Compound; Symmetry; Case; Theory; Remark; Computed band-gap energy [eV]
tetragonal AgIn4(110) slab; I4/mmm; t_film = 9.3 Å; SCAN+rVV10; -; 0.00
monoclinic ZnIn2Se3S; Cm; -; HSE06 hybrid DFT; -; 1.92
RuO3; P6322; (11-20) surface, 4.7 Å film; HSE12; doubtful; 0.78
monoclinic SrLaCuTe3; P21/m; -; vdW-DF-cx; -; 0.51
orthorhombic Cu2CrSiSe4; Fmm2; -; r2SCAN meta-GGA; -; 0.00
orthorhombic copper germanide(001) slab; -; t_film = 4.5 Å; vdW-DF3-opt1; -; 0.00
tetragonal SrAuAs; I41md; -; HSE06 hybrid DFT; -; 0.00
BaCoSi; P4/nmm; -; PBEsol+DMFT; -; 0.00